At the r2SCAN+rVV10//rev-vdW-DF2 level, the reaction Mo((CH3)3CN)2(N(CH3)2)2* → Mo((CH3)3CN)2(N(CH3)2)* + N(CH3)2* on Mo(110) precovered with 3.4 C2H5 per nm² (1.75 nm² cell) (remark: the same calculation in rev-vdW-DF2 missed its lab check on clean surfaces' barriers; the barrier may be too high, as the path starts above the reactants' lowest state) shows an energy of the transition state relative to the gas-phase reactant of -2.26 eV and an energy of the transition state less that on the clean surface, both relative to the gas of 2.28 eV.
At the RPBE//rev-vdW-DF2 level, the reaction N2H4* → 2 NH2* on Ru(0001) precovered with 1.3 PhEt per nm² (1.59 nm² cell, PhEt: ethylbenzene) (remark: any barrier to entering the layer is left out) shows an energy of the transition state relative to the gas-phase reactant of -0.05 eV.